Computed values

Formula	Symmetry	Theory	Remark	Energy of mixing from Y3AlN4 and Ti3AlN4 in the P-43m structure [meV/atom]
Y2TiAlN4	P-42m, no. 111	r2SCAN	doubtful: it includes the strain energy of another functional's geometry	49.64